| crystal | case | theory | remark | result |
|---|---|---|---|---|
| InGaZnO4 (amorphous) | In atom (neighbours O at 2.15, 2.17, 2.23 and 2.25 Å; nearest metal Ga at 2.96 Å; 3.87 Å from the defect) with the most spin in its sphere at an O vacancy holding one H (charge 0; as H on metal; the missing O was bonded to 2 In and 1 Ga; nearest metals Ga at 2.1 Å, Ga at 2.3 Å, In at 2.5 Å, In at 2.7 Å and In at 3.4 Å) | LAK on r²SCAN geometries | not checked against measurements; a learned potential made the glass; it may ionize in a larger cell; the isotropic part lacks core polarization; this form is never the stable one in HSE06 | ¹¹⁵In isotropic hyperfine coupling constant 6812 MHz; principal ¹¹⁵In hyperfine coupling constant of least magnitude 6752 MHz; intermediate-magnitude principal value of the ¹¹⁵In hyperfine tensor 6757 MHz; ¹¹⁵In A-tensor principal value (largest by absolute value) 6925 MHz |
| α-cristobalite SiO2(101) surface with 4.9 single silanol groups per nm² | surface O atom (bonded to H and Si, and to Ta of the adsorbate; level with the adsorbate-free surface's top heavy atom) beside the adsorbed product of the step O-TaCl4* + AlMe3 → O-TaMeCl3* + AlMe2Cl (earlier: TaCl5 binds at O-H and loses Cl as HCl), coverage 0.61 per nm² | r²SCAN ΔSCF on r²SCAN+rVV10 geometries | its lab check passed, but had no case like this; the product may have lower forms | O 1s core-level binding energy (CLBE, from the surface's pre-adsorption vacuum level, aligned to one measured peak) 539.14 eV; O 1s chemical shift referenced to the substrate's own O 1s line 1.17 eV; O 1s XPS shift due to initial-state effects, measured from the substrate's own peak 1.06 eV; final-state (screening) contribution to the O 1s binding energy shift from the substrate line 0.11 eV |